## orthorhombic La4Cu4As3P (Imm2, orthorhombic)
PET-OMat-S (machine-learned potential) results
volume: 21.2 Å³ per atom

## rhombohedral Mg3Hg2STe4 (R3m, rhombohedral), +3% uniaxial strain along [1-100]
r²SCAN results
volume: 32.5 Å³ per atom